First-principles data

* RbPbBi in #186, +3% biaxial strain in the (11-20) plane: GLLB-SC computed band gap 0.34 eV
* LuRh2Ni in P4/mmm, on the lattice of LuPt2Ni: r2SCAN meta-GGA computed band gap 0.00 eV
* Cd3AsCl3 in #6: DD-RSH-CAM computed band gap 2.43 eV
* SiSn in P4122, +5.4% shear strain between [100] and [001]: rSCAN computed band gap 0.00 eV
* FeRu2Ga in #225, at 6 GPa: GGA-PBEsol computed band gap 0.00 eV
* KYO2 in #194: DD-r²SCANH computed band gap 7.07 eV
* YSc2In2N5 in #15: LAK computed band gap 2.13 eV
* FeCo4Sn5 in P4/mmm: DFT-LDA computed band gap 0.00 eV
* Ba3In4O9 in R32: r2SCAN meta-GGA computed band gap 2.24 eV
* ordered MoSe0.25Te1.75 in #156, -2.4% biaxial strain in the (0001) plane: r²SCAN+rVV10 computed band gap 0.68 eV
* MnCoTiSi2 in #119: HSE12s computed band gap 0.00 eV
* Sr2BiSbO2S3 in P-1, P-1 order with 80% unlike pairs: LC-ωPBE computed band gap 5.92 eV